Computed values

* La3IrAl3Ge2 (P-62m, hexagonal): r²SCAN energy of formation -0.9 eV per atom
* LaMg3Bi3 (R-3, rhombohedral): r²SCAN+rVV10 energy of formation -0.6 eV per atom
* Ti3Ni12Al (P4/mmm, tetragonal): r²SCAN energy of formation -0.5 eV per atom
* La2Pd3AuAs4 (P-4m2, tetragonal): r²SCAN energy of formation -0.9 eV per atom
* Mo3Al2Ge4 (C2, monoclinic): r²SCAN energy of formation -0.2 eV per atom
* GeVTe6 (C2/m, monoclinic): r²SCAN+rVV10 energy of formation -0.2 eV per atom
* KCoNpN3 (P-1, triclinic): r²SCAN energy of formation -0.7 eV per atom
* HfZr2In (P4/mmm): r²SCAN energy of formation -0.3 eV per atom
* NiPdCu6 (P4/mmm, tetragonal): r²SCAN energy of formation 0.0 eV per atom
* Rb3RhO3 (Cmcm, orthorhombic): r²SCAN energy of formation -1.2 eV per atom
* MgZr3N (Cmcm): r²SCAN energy of formation -0.8 eV per atom
* Ta3CoB7 (Cmcm, orthorhombic): r²SCAN energy of formation -0.6 eV per atom
* LaSc2Pd4Zn (R-3m): r²SCAN energy of formation -0.8 eV per atom
* Ag2HgO2 (P4_32_12, tetragonal): r²SCAN energy of formation -0.3 eV per atom
* HfZrRh2Bi2 (Pm, monoclinic): r²SCAN energy of formation -0.8 eV per atom
* La5Sn13 (Immm, orthorhombic): r²SCAN energy of formation -0.6 eV per atom
* La2Ni4Cu5 (Fmmm): r²SCAN energy of formation -0.1 eV per atom
* CsRb2GaBi2 (Ibam, orthorhombic): r²SCAN+rVV10 energy of formation -0.4 eV per atom
* Sc2Au2SnSi (Pm): r²SCAN energy of formation -0.8 eV per atom
* Ba2Zn3GaAl4 (P-4m2, tetragonal): r²SCAN energy of formation -0.3 eV per atom
* Na2Li3TlBr6 (C2/m, monoclinic): r²SCAN+rVV10 energy of formation -1.6 eV per atom
* Nb4RuIr3 (Pmmm, orthorhombic): r²SCAN energy of formation -0.5 eV per atom
* Pt2GaSn (Pnma, orthorhombic): r²SCAN energy of formation -0.6 eV per atom
* Mg2ZrCu (P4mm, tetragonal): r²SCAN energy of formation -0.1 eV per atom